Q: What does r2SCAN give for Tl4BaSI4 (I4/m, No. 87)?
A: The net moment is 0.00 μB/atom.

Task: estimate the r²SCAN+U result for MnPtF6 (Fm-3m, No. 225).
Answer: density 4.71 g/cm³
Experimentally, MnPtF6 (LiSbF6 type, R-3) has a density of 5.64 g/cm³ (powder).

Task: estimate the HSE06 result for RbAcS2 (P6_3mc, No. 186).
Answer: computed least direct gap 4.02 eV, computed band gap with spin-orbit coupling 3.82 eV, density 4.70 g/cm³ and energy above competing phases 29 meV/atom

Q: What does PBE give for Ge3O3(BO3)2 (R32, No. 155) (without spin polarization)?
A: The computed least direct gap is 3.98 eV.

Q: What does HSE06 give for Ba2LuBiO6 (R-3, No. 148)?
A: The computed least direct gap is 3.74 eV, the computed band gap with spin-orbit coupling is 3.58 eV, the density is 8.13 g/cm³ and the energy above competing phases is -82 meV/atom.

Q: What does r2SCAN give for double perovskite Ca2CrMoO6?
A: The volume is 11.2 Å³/atom.

Q: What does r2SCAN give for Y2Mg3ZrSi4 (Amm2, No. 38)?
A: The net moment is 0.00 μB/atom.

Task: estimate the r2SCAN result for CsRb2BiF6 (P2_1, No. 4).
Answer: net moment 0.00 μB/atom

Task: estimate the r2SCAN result for TlBa2NbO6 (C2/m).
Answer: electronic permittivity by r2SCAN 5.12

Q: What does r2SCAN give for YScO3 (R32, No. 155)?
A: The energy of formation is -3.79 eV/atom.

Task: estimate the r2SCAN result for LaCu3Mn4O11 (Cm, No. 8).
Answer: net moment 0.63 μB/atom

Task: estimate the r2SCAN result for Pt4Ga3 (P4/mmm, No. 123).
Answer: density 15.09 g/cm³, cohesive energy 5.03 eV/atom and states at Fermi level 0.21 per eV per atom